According to transition-state theory on ωB97M-V//r2SCAN+rVV10, the reaction [C4H9O3P]H* + Hf(MeCp)2Me(OMe) → [C4H9O3P]Hf(MeCp)2(OMe)* + CH4 (Hf(MeCp)2Me(OMe) = methoxo(methyl)bis(methylcyclopentadienyl)hafnium) at a full inhibitor layer of butylphosphonic acid (bound by BuPO3H2 + OH* → PC4H10O3* + H2O; 3.4 per nm²), less one molecule per cell, on a-SiO2 (4.1 OH/nm²) (1.45 nm² supercell, gas pressure 10 Pa) (remark: not checked against measurements; one patch of a glass that a learned potential made; the slab has a lower form; with estimated vibrations) has a Arrhenius activation energy of desorption of the gaseous product (250 °C) of 0.23 eV and a log10 of the rate constant of desorption of the gaseous product in s⁻¹ (250 °C) of 12.4.